Computed values

1. a-Ga-Zn-O (cation ratio Ga:Zn = 1:2), O atom (neighbours Zn at 1.94 Å (which has 4 O), Zn at 2.03 Å (4 O), Ga at 2.08 Å (5 O), Zn at 2.17 Å (4 O); 3.08 Å from the defect) at an O vacancy holding one H (charge +1; as H on metal; the missing O was bonded to 2 Ga and 2 Zn; nearest metals Ga at 1.7 Å, Zn at 2.5 Å, Zn at 2.7 Å, Zn at 3.4 Å and Ga at 3.6 Å): LAK on r2SCAN geometries (remark: such values missed their lab check; a learned potential made the glass; includes a lasting rearrangement of the glass) quadrupole coupling C_Q of ¹⁷O -1.71 MHz, field-gradient asymmetry η 0.07
2. In-Ga-Zn oxide (amorphous, 1:1:2 metal atomic ratio), O atom (bonded to 1 In, 1 Ga and 1 Zn; 2.96 Å from the defect) at an O vacancy holding one H (charge -1; as H on metal; the missing O was bonded to 2 Ga and 1 Zn; nearest metals Ga at 1.6 Å, Zn at 2.0 Å, In at 3.0 Å, Zn at 3.2 Å and Zn at 3.4 Å): LAK on r2SCAN geometries (remark: such values missed their lab check; a learned potential made the glass; it may ionize in a larger cell; metals trap two of the electrons, and in HSE06 such forms are almost never as stable as charge +1; includes a lasting rearrangement of the glass) quadrupole coupling C_Q of ¹⁷O 4.60 MHz
3. amorphous InGaZnO4 of low density (4.75 g/cm³), O atom (bonded to 2 In and 1 Ga; 3.83 Å from the defect) at interstitial H (charge -1; as a hydroxyl; nearest metals Zn at 2.4 Å, In at 2.7 Å, Ga at 3.0 Å, Zn at 3.4 Å and Zn at 4.0 Å): LAK on r2SCAN geometries (remark: such values missed their lab check; a learned potential made the glass; metals trap two of the electrons, and in HSE06 such forms are almost never as stable as charge +1; includes a lasting rearrangement of the glass) quadrupole coupling C_Q of ¹⁷O 4.78 MHz
4. a-In-Ga-O (cation ratio In:Ga = 1:5), O atom (bonded to 2 In and 1 Ga; 3.59 Å from the defect) at interstitial H (charge -1; as a hydroxyl; nearest metals Ga at 2.5 Å, Ga at 2.5 Å, Ga at 2.7 Å, Ga at 3.0 Å and Ga at 3.1 Å): r²SCAN (remark: such values missed their lab check; a learned potential made the glass; metals trap two of the electrons, and in HSE06 such forms are almost never as stable as charge +1; includes a lasting rearrangement of the glass) quadrupole coupling C_Q of ¹⁷O 4.84 MHz, field-gradient asymmetry η 0.38
5. a-In-Zn-O (cation ratio In:Zn = 1:3), O atom (bonded to 1 In and 3 Zn; 2.66 Å from the defect) at an O vacancy holding one H (charge -1; as H on metal; the missing O was bonded to 1 In and 3 Zn; nearest metals Zn at 1.5 Å, Zn at 1.7 Å, Zn at 1.8 Å, Zn at 2.6 Å and Zn at 2.9 Å): HSE06 on r2SCAN geometries (remark: such values missed their lab check; a learned potential made the glass; metals trap two of the electrons, and in HSE06 such forms are almost never as stable as charge +1) quadrupole coupling C_Q of ¹⁷O -2.63 MHz
6. a-In-Ga-O (cation ratio In:Ga = 2:1), O atom (neighbours Ga at 1.84 Å (which has 4 O), In at 2.13 Å (5 O), In at 2.23 Å (5 O); 2.42 Å from the defect) at interstitial H (charge -1; as H on metal; nearest metals In at 1.9 Å, In at 2.0 Å, In at 2.4 Å, Ga at 2.7 Å and Ga at 3.2 Å): HSE06 on r2SCAN geometries (remark: such values missed their lab check; a learned potential made the glass; usually not the lowest form at this charge) quadrupole coupling C_Q of ¹⁷O 5.13 MHz, field-gradient asymmetry η 0.47
7. In-Ga-Zn oxide (amorphous, 3:1:2 metal atomic ratio), O atom (bonded to 2 In and 2 Zn; 3.73 Å from the defect) at interstitial H (charge -1; as a hydroxyl; nearest metals Zn at 2.3 Å, Zn at 2.5 Å, In at 2.8 Å, In at 2.8 Å and Zn at 2.9 Å): LAK on r2SCAN geometries (remark: such values missed their lab check; a learned potential made the glass; it may ionize in a larger cell; metals trap two of the electrons, and in HSE06 such forms are almost never as stable as charge +1) quadrupole coupling C_Q of ¹⁷O 1.72 MHz
8. In-Ga-Zn oxide (amorphous, 4:1:1 metal atomic ratio), O atom (bonded to 2 In and 1 Ga; 2.50 Å from the defect) at an O vacancy holding one H (charge -1; as H on metal; the missing O was bonded to 3 In and 1 Ga; nearest metals In at 1.6 Å, In at 1.7 Å, In at 2.5 Å, In at 3.3 Å and In at 3.4 Å): r²SCAN (remark: such values missed their lab check; a learned potential made the glass; it may ionize in a larger cell; metals trap two of the electrons, and in HSE06 such forms are almost never as stable as charge +1) quadrupole coupling C_Q of ¹⁷O 6.00 MHz, field-gradient asymmetry η 0.48